Calculated properties

Crystal, Space group, Case, Functional, Remark, Calculated band-gap energy [eV], observed
NaSc₂BiO₆, "R3, #146", -, DD-r2SCANH, -, 3.7, -
Mg₄PdCu₂, "R3̄m, #166", -, WC, -, 0.0, -
VPt₃Zn₂, "P4/mmm, #123", +1.6% biaxial strain in the (001) plane, OFR2, -, 0.0, -
Bi₂O₃, "R3m, #160", -, HSE06+D3, doubtful: two programs disagree under rVV10, 3.3, Bi2O3 (P21/c): band gap 2.8 eV (approximate)
NiAs-type MoN, P63/mmc, +5.4% shear strain between [11-20] and [1-100], optB88-vdW, -, 0.0, "unstrained MoN (hexagonal, ordered, P63mc): band gap 0 eV (a metal, no gap)"
C5H8F4N2O, C2/c, at 2 GPa, DD-RSH-CAM, -, 9.8, -
Nb2Pd3Pt3, Pmmm, -, r²SCAN, -, 0.0, -
C4Br2F6Te, C2/c, at 1.5 GPa, r2SCAN+rVV10, -, 2.6, -
C₁₀H₈N₃O₆V, "C2, #5", -, RS-DDH, -, 5.5, -
Ce2Se2BrCl, P-4m2, "+2% uniaxial strain along [001], other dimensions held", PBEsol, -, 0.0, -
Ca₄Cu₈PbGeAs₆, "I4̄2m, #121", -, r²SCAN, -, 0.0, -
ZrTa3O6, R-3, -, GW (G0W0 from PBEsol), -, 1.9, -